At the r2SCAN+rVV10 level, the reaction Ru(EtCp)2 → C14H17Ru* + H* (by C-H scission; Ru(EtCp)2 = bis(ethylcyclopentadienyl)ruthenium) at a full inhibitor layer of butanal (bound by butanal → C4H7O* + ½ H2; 5.9 per nm²) on Mo (110), bare (surface cell area 1.54 nm²) (remark: the inhibitors move aside, over an unknown barrier) shows a length of the reacting C–H bond in the transition-state structure of 1.61 angstrom, a length of the reacting H–Mo bond in the transition-state structure of 1.83 angstrom and a length of the reacting C–Mo bond in the transition-state structure of 2.43 angstrom.
At the r2SCAN level, an O atom (bonded to 1 In, 1 Ga and 1 Zn at 1.89 to 2.09 Å) in amorphous InGaZnO4 of low density (4.75 g/cm³) (defect-free, quenched sample 6) (remark: such values missed their lab check; a learned potential made the glass) shows a C_Q(¹⁷O) of 4.15 MHz and an electric field gradient asymmetry parameter of 0.29.
At the transition-state theory on r2SCAN+rVV10 level, the reaction HfCp(NMe2)3 → C11H22HfN3* + H* (by C-H scission; HfCp(NMe2)3 = (cyclopentadienyl)tris(dimethylamido)hafnium) at a full inhibitor layer of C6H6 (bound by C6H6 → C6H6*; 2.5 per nm²), less one molecule per cell, on Ru (0001), bare (1.57 nm² slab cell, gas phase at 10 Pa) (remark: not checked against measurements; an unconfirmed saddle; the inhibitors move aside, over an unknown barrier; with estimated vibrations) shows an Arrhenius activation energy of the reaction from the adsorbed state at 250 °C of 0.69 eV, a log10 A (s⁻¹), reaction from the adsorbed state, 250 °C of 13.1, a lg(k/s⁻¹) for the reaction starting from the adsorbed state, 250 °C of 6.4, a log10 of the reverse rate constant in s⁻¹ at 250 °C of 4.9 and a log10 of the reaction probability at 250 °C of -1.6.
At the r2SCAN level, cation–anion codoped Pca2₁ Hf$_{0.5}$Zr$_{0.5}$O$_2$ (Y on 3.12% of cation sites, H on 1.56% of anion sites) (zero external stress, one Zr$_{16}$Hf$_{15}$YO$_{63}$H SQS supercell, one domain, index 1 for the long axis and 3 for the polar axis, pointing along P relative to fluorite) (remark: not checked against measurements) shows an elastic stiffness C$_{44}$ of 89 GPa, an elastic stiffness C$_{55}$ of 85 GPa and an elastic stiffness C$_{66}$ of 124 GPa.
According to RPBE//rev-vdW-DF2, an adlayer of ScCp on Sc/Si-terminated ScSi(010) (axes c < a < b) (supercell area of 1.6 nm²) (remark: not checked against measurements; lies above a mixture of thinner and denser layers in rev-vdW-DF2) has an E$_f$ per adsorbate at 1.3 nm⁻² (average, referenced to Sc(s), CH$_4$(g) and H$_2$(g)) of 5.44 eV and an E$_f$ per adsorbate at 1.9 nm⁻² (average, referenced to Sc(s), CH$_4$(g) and H$_2$(g)) of 5.34 eV.
According to r2SCAN+rVV10, layered hexagonal (held flat) AlN with In on 25% of the cation sites (stress-free, one quasi-random Al36In12N48 cell) has an effective coordination number of aluminum of 4.2, an average bond length of Al of 1.951 angstrom, an effective coordination number of indium of 4.7, an average bond length of In of 2.157 angstrom, an effective coordination number of nitrogen of 4.1 and an average bond length of N of 1.986 angstrom.
At the ωB97M-V/C-PCM//B3LYP-D4 level, the aqueous cleavage of the Al-O bond of [Al(OH)3-OSi(OH)3]⁻ (a cluster model of a silicate of Al) by acid hydrolysis with H3O⁺ (reactants plus 3 explicit H2O, etchant conc. 1 M, hydrolysis route) (remark: this method missed its lab check; the metal has fewer neighbors than in many solids, so may react far more easily than its film; the metal may hold too few waters; ωB97M-V's barriers on metals are below measured ones; forms with a further bridge, which can be much lower, were left out) shows a Gibbs energy of activation at 25 °C taken as the largest increase from the reactants or any preceding minimum of 44.0 kJ mol⁻¹ and a common logarithm of the transition-state theory (TST) rate per bond per second in 1 molar etchant at 25 °C of 5.1.
According to ωB97M-V//r2SCAN+rVV10, the reaction Mo(cht)(CO)2* + H2 → Mo(cht)(CO)2(H2) (which leaves the surface) on a-Si$_3$N$_4$ surface terminated by NH$_2$ (4.3 nm⁻²) and NH (4.3 nm⁻²), with Mo(cht)(CO)$_2$ chemisorbed through loss of CO from Mo(cht)(CO)$_3$ (surface cell area 1.16 nm²) (remark: not checked against measurements; its edge-sharing tetrahedra may be unusually reactive; one patch of a glass that a learned potential made; the slab has a lower form) has a final-state energy with products adsorbed, relative to reactants at infinite separation of 0.42 eV, a net reaction energy with reactants and products at infinite separation of 1.11 eV and a by-product desorption energy of 0.69 eV.
At the r2SCAN on HSE06 geometries level, a H interstitial adjacent to a Si-site vacancy (H$_{i}$–V$_{Si}$) in quartz (SiO$_2$) [#154] (charge +1, spin 1, about C1 symmetry, nucleus: Si with 4 O at 1.61 to 1.70 Å, 3.7 Å from the atom with the most spin) (remark: the isotropic part lacks core polarization) shows a ²⁹Si Fermi contact term of -0.22 MHz and a ²⁹Si anisotropic hyperfine parameter b (with A∥ = a + 2b) of -0.27 MHz.
At the rev-vdW-DF2 level, CF$_4$(a) → CF$_3$(a) + F(a) on the Ir(111) facet (remark: not checked against measurements) shows a ΔE$_{rxn}$ (species adsorbed separately) of -0.13 eV.
According to transition-state theory with Eckart tunneling on ωB97M-V//ωB97X-D3(BJ), the gas-phase insertion MoH2Cp2 + SiCl2 → MoH(SiHCl2)Cp2 (remark: this method missed its lab check on rates; part of the path wasn't followed, so the barrier may be higher; may be far slower at low pressure) has a log10 of the ratio of reaction rate to collision rate at 100 °C in the high-pressure limit of -8.5, a log10 of the ratio of reaction rate to collision rate at 200 °C in the high-pressure limit of -7.9, a log10 of the ratio of reaction rate to collision rate at 300 °C in the high-pressure limit of -7.4 and a log10 of the ratio of reaction rate to collision rate at 400 °C in the high-pressure limit of -7.1.
At the ωB97M-V/C-PCM//B3LYP-D4 level, the Si-N bond-breaking reaction in wet etching of silicon nitride by aqueous F⁻ (cluster model Si(NH$_2$)$_2$(OH)-NHSiH$_3$) (explicit solvation by 3 further H2O, 1 mol dm⁻³ etchant, associative mechanism as an alternative to the lowest route found) (remark: this method missed its lab check; ωB97M-V's Si-N barriers are far below those from measured etch rates) shows a Gibbs energy of activation at 25 °C taken as the largest increase from the reactants or any preceding minimum of 81.4 kJ mol⁻¹.